DFT results

r²SCAN run on low-density non-crystalline InGaZnO4 (mass density 5.53 g/cm³), O atom (bonded to 1 In and 2 Zn; 3.50 Å from the defect) at an O vacancy holding one H (charge -1; as H on metal; the missing O was bonded to 1 Ga and 3 Zn; nearest metals Zn at 2.0 Å, Ga at 2.2 Å, Zn at 2.5 Å, Zn at 2.5 Å and Zn at 2.7 Å) (remark: not checked against measurements; a learned potential made the glass; it may ionize in a larger cell; metals trap two of the electrons, and in HSE06 such forms are almost never as stable as charge +1; without the cell's charged background, about 0.2 eV higher per unit of positive charge; with the core hole its sign may differ) finished: initial-state O 1s binding-energy shift (relative to its element's mean in the defect-free film) = -0.84 eV, initial-state O 1s binding-energy shift (relative to the same atom without the defect) = -0.13 eV
r²SCAN run on In-Ga-Zn oxide (amorphous, 5:1:3 metal atomic ratio), O atom (of a hydroxyl; neighbours In at 2.19 Å (which has 6 O), In at 2.21 Å (6 O), In at 2.44 Å (6 O); H at 0.966 Å; 0.97 Å from the defect) at interstitial H (charge +1; as a hydroxyl; nearest metals Zn at 2.3 Å, In at 2.6 Å, In at 2.7 Å, In at 2.7 Å and Zn at 3.0 Å) (remark: not checked against measurements; a learned potential made the glass; without the cell's charged background, about 0.2 eV higher per unit of positive charge; with the core hole its sign may differ) finished: initial-state O 1s binding-energy shift (relative to its element's mean in the defect-free film) = 0.88 eV, initial-state O 1s binding-energy shift (relative to the same atom without the defect) = 1.69 eV